orthorhombic Ca2AgAuAs2 (space group No. 59); PBEsol; energy relative to the ordered P-6m2 structure 1.734 meV/atom